Calculated properties

Compound; Symmetry; Case; Functional; Remark; Substitution energy [eV]
Mg₄TeO₇; F-43m; Ga_Mg, 1 of 8 replaced; GGA-PBEsol; doubtful; 1.09
Hf2ZrTi2N5; R3m; Ta substituting for Zr, 1 in 4; MACE-MPA-0 (machine-learned potential); -; 1.40
CoAl₃; P4/mmm; Au_Co, 1 of 8 replaced; DFT-LDA; doubtful: it includes the strain energy of another functional's geometry; 1.00
ordered ZrTa₀.₅Nb₀.₅N₂; Pmm2; Pb_Nb, 1 of 4 replaced; r²SCAN; -; 6.48
ordered Mg₀.₅Cd₀.₅S; R3m; As_S (next to 1 Cd and 3 Mg), 1 of 14 replaced; PBE+D3(BJ); doubtful: it includes the strain energy of another functional's geometry; 3.49
ordered Sn₀.₀₆₂₅Ge₀.₉₃₇₅; P3m1; Al_Ge (site 5 of 15), 1 of 45 replaced; GGA-PBE; doubtful: it includes the strain energy of another functional's geometry; 0.20
pyrite-type NiS₂; -; Sn_Ni, 1 of 8 replaced; GGA-PBE; doubtful: it includes the strain energy of another functional's geometry; 1.23
ordered Ge₀.₁Si₀.₉; Cm; P_Si (site 1 of 5), 1 of 27 replaced; SevenNet-0 (machine-learned potential); -; -0.29
ordered Ga₀.₂Al₀.₈Sb; Cm; Hg_Al (site 1 of 2), 1 of 12 replaced; SevenNet-0+D3(BJ) (machine-learned potential); -; 0.39
ZrSi₂; Cmcm; Zn_Si (next to 4 Si and 4 Zr), +1.2% (001) epitaxial strain, dopant fraction 1/20; PET-OMAD-S (machine-learned potential); -; 0.62
ordered Hf₀.₅Zr₀.₅GeO₄; I-4; Bi_Ge (site 2 of 2), 1 of 4 replaced; SevenNet-l3i5 (machine-learned potential); -; 3.16
Zr₂CN; P4/mmm; O_C, 1 of 8 replaced; SevenNet-l3i5 (machine-learned potential); -; -3.60
ordered Ge₀.₂₅Si₀.₇₅O₂; Cmmm; N_O (site 3 of 3), 1 of 32 replaced; GGA-PBE; doubtful: it includes the strain energy of another functional's geometry; 4.24
YAuGe; Cmc2₁; Hf_Y, 1 of 8 replaced; PET-OMat-S (machine-learned potential); -; 1.68
Mg₂TiGeO₆; R3; Ga_Ge, 1 of 4 replaced; r²SCAN; -; 1.90
ordered W₀.₂₅Mo₀.₇₅S₂; Imm2; Bi_Mo (site 1 of 2), 1 of 6 replaced; r2SCAN+D3(BJ); -; 6.71
Ba₃CdF₈; Pm; Lu_Ba (site 1 of 3), 1 of 6 replaced; SevenNet-l3i5 (machine-learned potential); -; -1.03
ordered Zn₀.₇₅Cd₀.₂₅Se; P-43m; In_Cd, 1 of 4 replaced; GGA-PBEsol; doubtful: it includes the strain energy of another functional's geometry; 1.02
FeSb3; Im-3; Bi substituting for Sb, 1 in 24; r²SCAN; doubtful: it includes the strain energy of another functional's geometry; 0.40
WMoTe4; P-6m2; Al substituting for Mo, 1 in 4; PET-OMat-S (machine-learned potential); doubtful: it includes the strain energy of another functional's geometry; 1.91
HfZr₂S₆; P-3m1; Bi_Hf, 1 of 4 replaced; rev-vdW-DF2; -; 5.05
ordered Hf₀.₅Zr₀.₅SeTe; P3m1; As_Se (next to 3 Hf), 1 of 8 replaced; GGA-PBE; doubtful: it includes the strain energy of another functional's geometry; 1.65
Ga₆PNAs₃Sb; P1; Ge_As (site 3 of 3), 1 of 12 replaced; MACE-MPA-0 (machine-learned potential); -; 0.88
ordered W₀.₇₅Mo₀.₂₅Si₂; Pmmm; Al_Si (next to 1 Mo, 5 Si and 4 W), 1 of 16 replaced; GGA-PBE; -; 0.12